When Y2Zn5Ga3 [P-4m2] is calculated with r²SCAN, the stiffness matrix element C11 is 141 GPa, the stiffness matrix element C12 is 41.8 GPa, the stiffness matrix element C13 is 71.2 GPa, the stiffness matrix element C33 is 125 GPa, the stiffness matrix element C44 is 48.6 GPa and the stiffness matrix element C66 is 44.6 GPa.

When ThTiAsO [P4/nmm] is calculated with r²SCAN, the ħω_p is 1.19 eV, the root mean square (RMS) electron velocity on the Fermi surface is 2.42 ×10⁵ m/s, the λ × ρ0 is 93.6 ×10⁻¹⁶ Ω m², the minimum unscreened plasma frequency is 0.73 eV, the ωp,max is 1.36 eV and the ρ × λ (best axis) is 71.3 ×10⁻¹⁶ Ω m².

We ran r²SCAN on intermetallic ScZrPd2Sn2 [R3m] and found that its D(EF) with spin-orbit interaction is 0.47 per eV per atom.

When CuSnP2 [I-42d] is calculated with r²SCAN, the computed band gap with SOC is 0.00 eV.

We ran r2SCAN+rVV10 on P [P-3m1] and found that its stiffness matrix element C11 is 182 GPa, its stiffness matrix element C12 is 21.0 GPa, its stiffness matrix element C13 is 7.0 GPa, its stiffness matrix element C33 is 18.6 GPa, its stiffness matrix element C44 is 9.4 GPa and its stiffness matrix element C14 is -1.2 GPa.

When CeGeI6 [C2/m] is calculated with r2SCAN+rVV10, the average Bader charge of Ce is 1.83 e, the average Bader charge of Ge is 0.79 e and the average Bader charge of I is -0.44 e.

When Ag2MgPdF6 (silver magnesium palladium fluoride) [C2/m] is calculated with r²SCAN, the mean Bader atomic volume of silver is 18.1 Å^3, the mean Bader atomic volume of magnesium is 4.4 Å^3, the mean Bader atomic volume of palladium is 15.3 Å^3 and the mean Bader atomic volume of fluorine is 12.6 Å^3.

We ran r²SCAN on intermetallic Ni3Pt4Zn2 [C2/m] and found that its D(EF) is 0.55 per eV per atom.

When LiTi2O4 (lithium titanium oxide) [C2/m] is calculated with r2SCAN+U, the computed direct band gap is 0.87 eV.

We ran r²SCAN on Mg3Ag2Bi [P4/mmm] and found that its maximum ρλ over the transport axes is 16.6 ×10⁻¹⁶ Ω m².

When intermetallic SrPdAu [C2/m] is calculated with r²SCAN, the D(EF) with spin-orbit interaction is 0.36 per eV per atom.

We ran r²SCAN on Pt4CuSn [C2/m] and found that its n(Pt 5d) per atom summed over filled states is 9.1, its centre of gravity of the occupied Pt 5d states with respect to the Fermi energy is -3.09 eV, its n(Cu 3d) per atom summed over filled states is 9.7, its centre of gravity of the occupied Cu 3d states with respect to the Fermi energy is -2.55 eV, its n(Sn 5s) per atom summed over filled states is 1.3 and its centre of gravity of the occupied Sn 5s states with respect to the Fermi energy is -8.89 eV.